Simulation summary

The (101) surface of BaCo2V2O8 in I41/acd (ending in O (out of CoO2) over CoO (out of CoO2) and O, from the bulk band edges) was studied in r2SCAN+U, where its electron affinity equals 3.47 eV.

Within r2SCAN+rVV10, the (110) surface of vacancy-ordered double perovskite Rb2PdBr6 in Fm-3m (ending in 2 Br over Rb2PdBr2, from the bulk band edges) is found to have an electron affinity of 6.21 eV.

The (110) surface of SrInF5 in C2/c (ending in F over F and Sr, from the bulk band edges) was studied in hybrid DFT (HSE06), where its electron affinity equals 2.78 eV.

A (101) slab of CeRhAs in Pnma, orthorhombic (As termination above Rh, from the bulk band edges) was studied in DFT (r2SCAN), where its electron affinity equals 3.80 eV.

A (001) slab of SrGa2Se4 (strontium selenogallate) in Cccm, orthorhombic (a half-occupied layer of Sr termination above Se, from the bulk band edges) was studied in r2SCAN+rVV10, where its electron affinity equals 2.28 eV.

Within hybrid DFT (HSE06), the (010) surface of Zn3MoN4 in Pmn21 (ending in Zn2N2 over ZnMoN, from the bulk band edges) is found to have an electron affinity of 2.85 eV.

A (101) slab of Zr2Ni2InSb in I-42d, tetragonal (ZrSb termination above Ni, from the bulk band edges) was studied in DFT (r2SCAN), where its electron affinity equals 3.70 eV.

Within DFT (r2SCAN), a (001) slab of pseudolyonsite (copper(II) orthovanadate) (O (out of VO) termination above O, V (out of VO) and Cu, from the bulk band edges) is found to have an electron affinity of 6.81 eV.

A (10-1) slab of Sb2AsS2 in C2/m, monoclinic (S termination above Sb and As, from the bulk band edges) was studied in r2SCAN+rVV10, where its electron affinity equals 4.66 eV.

The (011) surface of Li5NBr2 in Immm (ending in LiBr over Li, from the bulk band edges) was studied in DFT (r2SCAN), where its electron affinity equals 1.31 eV.

Within DFT (r2SCAN), a (110) slab of normal spinel dimagnesium titanate in Fd-3m, cubic (a half-occupied layer of MgO2 termination above MgTiO2, from the bulk band edges) is found to have an electron affinity of 2.33 eV.

Within hybrid DFT (HSE06), a (100) slab of ordered ZnGe0.5Si0.5N2 in P21, monoclinic (ZnGeN termination above N, from the bulk band edges) is found to have an electron affinity of 2.59 eV.

A (001) slab of Mg2NiTa2O8 in C2/c, monoclinic (a half-occupied layer of O termination above O, a half-occupied layer of O and O, from the bulk band edges) was studied in hybrid DFT (HSE06), where its electron affinity equals 2.95 eV.

Within hybrid DFT (HSE06), a (110) slab of Sr2BiGaO6 in I4/m, tetragonal (a half-occupied layer of Sr2O2 termination above O, from the bulk band edges) is found to have an electron affinity of 4.22 eV.

Within hybrid DFT (HSE06), a (10-11) slab of CsNiI3 in P63/mmc, hexagonal (I (out of CsI) termination above Ni, CsI and 2 I, from the bulk band edges) is found to have an electron affinity of 3.56 eV.

The (110) surface of Ge3Sb4O12 in I-43d (ending in O over half a plane of Sb, O and Ge, from the bulk band edges) was studied in hybrid DFT (HSE06), where its electron affinity equals 2.39 eV.

Within DFT (r2SCAN), a (3-2-12) slab of Sr6BiAl(BO3)6 in R-3, rhombohedral (a half-occupied layer of O termination above O, a half-occupied layer of O and O, from the bulk band edges) is found to have an electron affinity of 1.17 eV.

Within hybrid DFT (HSE06), a (100) slab of Ca3Mn2O7 in Cmc21, orthorhombic (O termination above Ca, from the bulk band edges) is found to have an electron affinity of 2.40 eV.

Within hybrid DFT (HSE06), a (310) slab of Ga-1212 (Sr2YCu2GaO7) (Cu termination above SrO2, from the bulk band edges) is found to have an electron affinity of 3.34 eV.

Within r2SCAN+U, a (11-1) slab of Fe2(OH)3Cl (iron(II) hydroxychloride) in C2/m, monoclinic (Cl termination above OH, from the bulk band edges) is found to have an electron affinity of 2.46 eV.

Within hybrid DFT (HSE06), a (11-20) slab of NaNd3GeS7 in P63, hexagonal (a half-occupied layer of Na2Ge2S2 termination above 2 S, from the bulk band edges) (remark: 4f levels left out) is found to have an electron affinity of 2.87 eV.

A (10-11) slab of 2H-copper scandium oxide (a half-occupied layer of Sc termination above O, from the bulk band edges) was studied in DFT (r2SCAN), where its electron affinity equals 0.85 eV.

A (110) slab of Ga2SeS2 in I41md, tetragonal (Ga termination above a half-occupied layer of S and Se, from the bulk band edges) was studied in r2SCAN+rVV10, where its electron affinity equals 3.23 eV.

A (11-20) slab of 2H delafossite copper(I) chromite (CuCrO2 termination above CuCrO2, from the bulk band edges) was studied in r2SCAN+U, where its electron affinity equals 2.60 eV.

Within hybrid DFT (HSE06), a (010) slab of Cs3AlGe2O7 in C2/c, monoclinic (2 Cs termination above O, from the bulk band edges) is found to have an electron affinity of -0.03 eV.

Within hybrid DFT (HSE06), the (001) surface of Bi2Te2O5(TeO3)2 in P21/c (ending in O over half a plane of Te4O2 and O, from the bulk band edges) is found to have an electron affinity of 1.92 eV.

A (10-11) slab of Y3AlO6 in R-3, rhombohedral (a half-occupied layer of Y termination above O, from the bulk band edges) was studied in DFT (r2SCAN), where its electron affinity equals -0.10 eV.

A (0001) slab of MgGeF6 (magnesium hexafluorogermanate) in R-3, rhombohedral (a half-occupied layer of Mg termination above 3 F, from the bulk band edges) was studied in DFT (r2SCAN), where its electron affinity equals 4.42 eV.

A (001) slab of SrCuO2 in Cmcm, orthorhombic (SrCuO2 termination above SrCuO2, from the bulk band edges) was studied in DFT (r2SCAN), where its electron affinity equals 2.85 eV.

The (010) surface of Sr2Sn(Se4)(OH)6·6H2O in P-1 (ending in H over half a plane of O and H, from the bulk band edges) was studied in hybrid DFT (HSE06), where its electron affinity equals 3.83 eV.

The (100) surface of ZnBeTe2 in Pmn21 (ending in ZnBeTe2 over ZnBeTe2, from the bulk band edges) was studied in r2SCAN+rVV10, where its electron affinity equals 3.11 eV.

The (001) surface of Bi3PS3 in P21/m (ending in Bi over 2 S, from the bulk band edges) was studied in hybrid DFT (HSE06), where its electron affinity equals 4.34 eV.